Computed values

crystal  system  functional  remark  result
amorphous-phase InGaZnO4  Ga atom (bonded to 4 O; 3.92 Å from the defect) at an O vacancy holding two H (charge 0; as two H on metals; the missing O was bonded to 3 In and 1 Zn; nearest metals In at 2.1 Å, In at 2.3 Å, Zn at 2.3 Å, In at 2.4 Å and Zn at 2.9 Å)  r²SCAN  such values missed their lab check; a learned potential made the glass; includes a lasting rearrangement of the glass  quadrupole coupling C_Q of ⁷¹Ga -7.6 MHz; field-gradient asymmetry η 0.39
amorphous-phase Ga2O3  Ga atom (bonded to 5 O; 3.48 Å from the defect) at an O vacancy holding one H (charge -1; as H on metal; the missing O was bonded to 3 Ga; nearest metals Ga at 1.1 Å, Ga at 1.6 Å, Ga at 2.5 Å, Ga at 3.1 Å and Ga at 3.4 Å)  r²SCAN  such values missed their lab check; a learned potential made the glass; metals trap two of the electrons, and in HSE06 such forms are almost never as stable as charge +1  quadrupole coupling C_Q of ⁷¹Ga 13.8 MHz; field-gradient asymmetry η 0.45
amorphous In-Ga-Zn-O (In:Ga:Zn = 1:3:2)  Ga atom (bonded to 5 O; 3.18 Å from the defect) at an O vacancy holding one H (charge -1; as H on metal; the missing O was bonded to 1 Ga and 3 Zn; nearest metals Ga at 1.6 Å, Zn at 1.6 Å, Ga at 2.0 Å, Ga at 3.2 Å and Ga at 3.3 Å)  LAK on r2SCAN geometries  such values missed their lab check; a learned potential made the glass; it may ionize in a larger cell; metals trap two of the electrons, and in HSE06 such forms are almost never as stable as charge +1  quadrupole coupling C_Q of ⁷¹Ga 17.6 MHz
amorphous In-Ga-Zn-O (In:Ga:Zn = 1:1:2)  Ga atom (bonded to 4 O; 2.84 Å from the defect) at an O vacancy holding one H (charge -1; as H on metal; the missing O was bonded to 2 In and 2 Zn; nearest metals In at 1.7 Å, Zn at 1.9 Å, Zn at 2.0 Å, Zn at 2.6 Å and Zn at 3.3 Å)  HSE06 on r2SCAN geometries  such values missed their lab check; a learned potential made the glass; it may ionize in a larger cell; metals trap two of the electrons, and in HSE06 such forms are almost never as stable as charge +1; includes a lasting rearrangement of the glass  quadrupole coupling C_Q of ⁷¹Ga -22.1 MHz
amorphous In-Ga-Zn-O (In:Ga:Zn = 1:4:1)  Ga atom (bonded to 5 O at 1.89 to 2.00 Å), melt-quench model no. 2, without defects  r²SCAN  such values missed their lab check; a learned potential made the glass  quadrupole coupling C_Q of ⁷¹Ga 11.5 MHz; field-gradient asymmetry η 0.75